Calculated properties

r2SCAN+D3(BJ) run on AlInSe₃ (R3m) finished: elastic constant C13 = 13.82 GPa, elastic constant C33 = 44.19 GPa, elastic constant C44 = 10.86 GPa, Poisson's ratio (Hill average) = 0.283
rev-vdW-DF2 run on ZnAs₂Te (R3m) finished: elastic constant C13 = 28.50 GPa, elastic constant C33 = 86.88 GPa, elastic constant C44 = 23.43 GPa, Poisson's ratio (Hill average) = 0.289
PBEsol run on InGa₂AlP₄ (I4̄) finished: elastic constant C13 = 59.98 GPa, elastic constant C33 = 119.2 GPa, elastic constant C44 = 58.01 GPa, Poisson's ratio (Hill average) = 0.265, Vickers hardness (empirical estimate) = 6.771 GPa, longitudinal speed of sound in a polycrystal = 5.969 km/s
r²SCAN run on IrPb (P6₃/mmc) finished: elastic constant C13 = 123.9 GPa, elastic constant C33 = 241.2 GPa, elastic constant C44 = 82.02 GPa, Poisson's ratio (Hill average) = 0.343, longitudinal speed of sound in a polycrystal = 3.650 km/s, transverse speed of sound in a polycrystal = 1.786 km/s
PBEsol run on Sr₂SbI (R3̄m) finished: elastic constant C13 = 15.91 GPa, elastic constant C33 = 32.19 GPa, elastic constant C44 = 15.52 GPa, Poisson's ratio (Hill average) = 0.253, longitudinal speed of sound in a polycrystal = 3.083 km/s, transverse speed of sound in a polycrystal = 1.772 km/s
PBEsol run on TiMnIrRu (P4₂/mmc) finished: elastic constant C13 = 202.3 GPa, elastic constant C33 = 332.4 GPa, elastic constant C44 = 149.7 GPa, largest spin moment on one atom = 3.264 μB, Poisson's ratio (Hill average) = 0.297, longitudinal speed of sound in a polycrystal = 5.718 km/s
PBEsol run on FeSb₂O₆ (P3̄1m) finished: elastic constant C13 = 88.66 GPa, elastic constant C33 = 161.1 GPa, elastic constant C44 = 52.49 GPa, largest spin moment on one atom = 3.663 μB, Poisson's ratio (Hill average) = 0.318, longitudinal speed of sound in a polycrystal = 6.012 km/s
PBEsol run on CdZn₄S₂Se₃ (I4̄m2) finished: elastic constant C13 = 56.53 GPa, elastic constant C33 = 90.64 GPa, elastic constant C44 = 36.02 GPa, Poisson's ratio (Hill average) = 0.325, longitudinal speed of sound in a polycrystal = 4.508 km/s, transverse speed of sound in a polycrystal = 2.295 km/s
vdW-DF3-opt2 run on LiCuSe (P6₃/mmc) finished: elastic constant C13 = 22.03 GPa, elastic constant C33 = 41.43 GPa, elastic constant C44 = 7.76 GPa, Poisson's ratio (Hill average) = 0.370, longitudinal speed of sound in a polycrystal = 3.752 km/s, transverse speed of sound in a polycrystal = 1.704 km/s
PBEsol run on Fr₃HF₂ (P3̄m1) finished: elastic constant C13 = 13.74 GPa, elastic constant C33 = 27.32 GPa, elastic constant C44 = 12.11 GPa, Poisson's ratio (Hill average) = 0.285, longitudinal speed of sound in a polycrystal = 2.134 km/s, transverse speed of sound in a polycrystal = 1.170 km/s
PBEsol run on VRuPd₂ (P4/mmm) finished: elastic constant C13 = 184.9 GPa, elastic constant C33 = 383.7 GPa, elastic constant C44 = 163.9 GPa, Poisson's ratio (Hill average) = 0.284, longitudinal speed of sound in a polycrystal = 6.182 km/s, transverse speed of sound in a polycrystal = 3.396 km/s
HSE06 run on VIr₃ (I4/mmm) finished: elastic constant C13 = 232.3 GPa, elastic constant C33 = 629.5 GPa, elastic constant C44 = 271.8 GPa, Poisson's ratio (Hill average) = 0.248, longitudinal speed of sound in a polycrystal = 5.859 km/s, transverse speed of sound in a polycrystal = 3.391 km/s
PBEsol run on BaIrCu₂ (R3̄m) finished: elastic constant C13 = 20.79 GPa, elastic constant C33 = 115.7 GPa, elastic constant C44 = 9.13 GPa, Poisson's ratio (Hill average) = 0.348
r²SCAN run on Mg₂CuAlTe₄ (I4̄2m) finished: elastic constant C13 = 37.46 GPa, elastic constant C33 = 63.94 GPa, elastic constant C44 = 23.31 GPa, Poisson's ratio (Hill average) = 0.322, longitudinal speed of sound in a polycrystal = 3.958 km/s, transverse speed of sound in a polycrystal = 2.026 km/s
rev-vdW-DF2 run on PS₂ (P3̄m1), in the unit cell of AsS₂ finished: elastic constant C13 = -0.67 GPa, elastic constant C33 = 20.43 GPa, elastic constant C44 = 8.37 GPa, Poisson's ratio (Hill average) = 0.215, longitudinal speed of sound in a polycrystal = 4.073 km/s, transverse speed of sound in a polycrystal = 2.454 km/s
rVV10 run on VPt₂SSe₅ (P3m1), in the unit cell of TaPt₂SSe₅ finished: elastic constant C13 = 22.17 GPa, elastic constant C33 = 22.06 GPa, elastic constant C44 = 12.07 GPa, largest spin moment on one atom = 1.409 μB, Poisson's ratio (Hill average) = 0.287
r²SCAN run on NbB₂ (P6/mmm), in the unit cell of WB₂ finished: elastic constant C13 = 279.8 GPa, elastic constant C33 = 436.6 GPa, elastic constant C44 = 267.6 GPa, Poisson's ratio (Hill average) = 0.240, longitudinal speed of sound in a polycrystal = 9.586 km/s, transverse speed of sound in a polycrystal = 5.607 km/s
r²SCAN run on ScInSe₂ (R3̄m) finished: elastic constant C13 = 27.09 GPa, elastic constant C33 = 84.67 GPa, elastic constant C44 = 25.38 GPa, Poisson's ratio (Hill average) = 0.255, longitudinal speed of sound in a polycrystal = 3.964 km/s, transverse speed of sound in a polycrystal = 2.273 km/s
optPBE-vdW run on NaAlTe₂ (I4̄2d) finished: elastic constant C13 = 20.95 GPa, elastic constant C33 = 19.71 GPa, elastic constant C44 = 13.02 GPa, Poisson's ratio (Hill average) = 0.352, longitudinal speed of sound in a polycrystal = 2.989 km/s, transverse speed of sound in a polycrystal = 1.428 km/s
PBEsol run on TlRbLi₂Te₂ (P4mm) finished: elastic constant C13 = 10.11 GPa, elastic constant C33 = 17.97 GPa, elastic constant C44 = 0.89 GPa, Poisson's ratio (Hill average) = 0.340
PBEsol run on Ti₂FeNi₉ (P4/mmm) finished: elastic constant C13 = 172.0 GPa, elastic constant C33 = 311.8 GPa, elastic constant C44 = 145.2 GPa, largest spin moment on one atom = 3.018 μB, Poisson's ratio (Hill average) = 0.286, longitudinal speed of sound in a polycrystal = 6.531 km/s
PBEsol run on Ni₄Au₃ (I4/mmm), ferromagnetically ordered finished: elastic constant C13 = 185.3 GPa, elastic constant C33 = 195.2 GPa, elastic constant C44 = 79.25 GPa, largest spin moment on one atom = 0.536 μB, Poisson's ratio (Hill average) = 0.396, longitudinal speed of sound in a polycrystal = 4.131 km/s
LDA run on Fe9Co2Pd (P4/mmm) finished: elastic constant C13 = 203.8 GPa, elastic constant C33 = 289.0 GPa, elastic constant C44 = 139.0 GPa, largest spin moment on one atom = 2.535 μB, magnetocrystalline anisotropy (positive for an easy axis) = 0.020 meV/atom, magnetocrystalline anisotropy per volume (positive for an easy axis) = 0.290 MJ/m³
r²SCAN run on Pt₄Co₄Ge (I4/mmm) finished: elastic constant C13 = 184.5 GPa, elastic constant C33 = 296.6 GPa, elastic constant C44 = 128.4 GPa, largest spin moment on one atom = 1.966 μB, orbital moment of the most magnetic element = 0.078 μB, Poisson's ratio (Hill average) = 0.328
r²SCAN run on Ta2VFe3 (R-3m) (remark: doubtful) finished: elastic constant C13 = 108.3 GPa, elastic constant C33 = 343.4 GPa, elastic constant C44 = 90.83 GPa, largest spin moment on one atom = 2.298 μB, orbital moment of the most magnetic element = 0.045 μB, Poisson's ratio (Hill average) = 0.268
r²SCAN run on Ni5Al3 (P3m1) finished: elastic constant C13 = 96.94 GPa, elastic constant C33 = 319.2 GPa, elastic constant C44 = 56.73 GPa, largest spin moment on one atom = 0.852 μB, Poisson's ratio (Hill average) = 0.324, longitudinal speed of sound in a polycrystal = 6.126 km/s
PBEsol run on CaLa2IrO6 (R-3) finished: elastic constant C13 = 78.07 GPa, elastic constant C33 = 159.8 GPa, elastic constant C44 = 38.54 GPa, largest spin moment on one atom = 0.508 μB, Poisson's ratio (Hill average) = 0.341, longitudinal speed of sound in a polycrystal = 4.921 km/s
HSE06 run on Gd₂Ag₂In (P4/mbm) finished: elastic constant C13 = 55.93 GPa, elastic constant C33 = 79.53 GPa, elastic constant C44 = 40.87 GPa, largest spin moment on one atom = 7.249 μB, Poisson's ratio (Hill average) = 0.307, longitudinal speed of sound in a polycrystal = 3.477 km/s
PBEsol+U+D3(BJ) run on GdSc₂ZnN (P4/mmm) finished: elastic constant C13 = 37.04 GPa, elastic constant C33 = 243.7 GPa, elastic constant C44 = 64.00 GPa, largest spin moment on one atom = 7.026 μB, Poisson's ratio (Hill average) = 0.227, longitudinal speed of sound in a polycrystal = 5.774 km/s
PBEsol run on SrZnO₂ (R3̄m) finished: elastic constant C13 = 51.18 GPa, elastic constant C33 = 189.3 GPa, elastic constant C44 = 4.22 GPa, Poisson's ratio (Hill average) = 0.395
PBEsol run on TaCr₄Al₃ (P4/mmm) finished: elastic constant C13 = 94.68 GPa, elastic constant C33 = 227.0 GPa, elastic constant C44 = 116.6 GPa, largest spin moment on one atom = 2.526 μB, Poisson's ratio (Hill average) = 0.235, longitudinal speed of sound in a polycrystal = 6.279 km/s
PBEsol run on InGa₃Al₂N₆ (R3) finished: elastic constant C13 = 96.53 GPa, elastic constant C33 = 341.3 GPa, elastic constant C44 = 85.83 GPa, Poisson's ratio (Hill average) = 0.270, Vickers hardness (empirical estimate) = 14.96 GPa, longitudinal speed of sound in a polycrystal = 7.566 km/s